r²SCAN predicts that Sr4Pd5PtP6 (Immm, #71) has an average imaginary part of the interband relative permittivity (800–2500 nm) of 19.
r²SCAN gives LaPdAs (P-6m2, #187) an average imaginary part of the interband relative permittivity (800–2500 nm) of 5.2.
r²SCAN predicts that IrPt2Ge4 (C2/m) has an average imaginary part of the interband relative permittivity (800–2500 nm) of 28.
r²SCAN gives HfZrCo2 (P4/mmm) an average imaginary part of the interband relative permittivity (800–2500 nm) of 17.
r²SCAN gives Ca3Pt2Ge3 (Cmcm, #63) an average imaginary part of the interband relative permittivity (800–2500 nm) of 23.
r²SCAN gives NiRhIr4 (P4/mmm, #123) an average imaginary part of the interband relative permittivity (800–2500 nm) of 85.
r²SCAN gives TiFe3Co4 (Pmmm, #47) an average imaginary part of the interband relative permittivity (800–2500 nm) of 31.
r²SCAN predicts that Ca2Pd3Ag (P6_3/mmc, #194) has an average imaginary part of the interband relative permittivity (800–2500 nm) of 35.
r²SCAN gives SrAg2Sn2 (C2/m, #12) an average imaginary part of the interband relative permittivity (800–2500 nm) of 12.
r²SCAN gives ScHf3C2Se2 (P3m1) an average imaginary part of the interband relative permittivity (800–2500 nm) of 21.
r²SCAN gives Y3IrIn3Ge2 (P-62m, #189) an average imaginary part of the interband relative permittivity (800–2500 nm) of 10.
r²SCAN gives ScGe (Immm, #71) an average imaginary part of the interband relative permittivity (800–2500 nm) of 32.
r2SCAN+rVV10 gives LiMn3Se2S4 (P-3m1, #164) an average imaginary part of the interband relative permittivity (800–2500 nm) of 14.
r²SCAN predicts that Ni2AuSn (Pmmn) has an average imaginary part of the interband relative permittivity (800–2500 nm) of 12.
r²SCAN gives Sr2PtAu (P4/mmm, #123) an average imaginary part of the interband relative permittivity (800–2500 nm) of 8.8.
r²SCAN predicts that VRuRh (P6_3/mmc, #194) has an average imaginary part of the interband relative permittivity (800–2500 nm) of 40.
r²SCAN gives tetragonal ThAs2 an average imaginary part of the interband relative permittivity (800–2500 nm) of 20.
r²SCAN predicts that BaAu10In2 (Fmmm, #69) has an average imaginary part of the interband relative permittivity (800–2500 nm) of 56.
r²SCAN gives LaPdAs2 (Cmcm) an average imaginary part of the interband relative permittivity (800–2500 nm) of 18.
r2SCAN+rVV10 predicts that Ba3Au2Sb2 (C2/m, #12) has an average imaginary part of the interband relative permittivity (800–2500 nm) of 10.
r²SCAN gives Ti4Ru5Ge (P4/mmm) an average imaginary part of the interband relative permittivity (800–2500 nm) of 20.
r²SCAN predicts that CaZrAs2 (R-3m) has an average imaginary part of the interband relative permittivity (800–2500 nm) of 12.
r²SCAN predicts that MgAg9Ga2 (P4/mmm, #123) has an average imaginary part of the interband relative permittivity (800–2500 nm) of 35.
r²SCAN gives Zr10Si7 (P-31m, #162) an average imaginary part of the interband relative permittivity (800–2500 nm) of 31.